Simulation summary

interstitial oxygen close to the interface of o-Hf0.5Zr0.5O2(100) with amorphous SiO2 (0.4 Å into the orthorhombic Hf0.5Zr0.5O2 from interface 2, bonded to 1 Hf + 1 Si + 1 Zr at charge +2, bonded to 1 Hf + 1 Si + 1 Zr at charge -2) was studied in TASK (remark: one site in one model; the defect moves or rebonds away from this site; the same calculation in HSE06 missed its lab check), where its ε(+1/0) above the valence band of orthorhombic-phase Hf0.5Zr0.5O2 equals 0.97 eV and its ε(0/-2) above the valence band of orthorhombic-phase Hf0.5Zr0.5O2 equals 1.69 eV.

V_O near the orthorhombic Hf0.5Zr0.5O2(100)/amorphous Al2O3 interface (3.3 Å into the orthorhombic Hf0.5Zr0.5O2 from interface 1, at a site bonded to 1 Hf + 2 Zr) was studied in r²SCAN (remark: one site in one model; the same calculation in HSE06 missed its lab check), where its ε(+2/+1) above the valence band of orthorhombic-phase Hf0.5Zr0.5O2 equals 2.98 eV, its ε(+1/0) above the valence band of orthorhombic-phase Hf0.5Zr0.5O2 equals 3.51 eV and its ε(0/-2) above the valence band of orthorhombic-phase Hf0.5Zr0.5O2 equals 4.40 eV.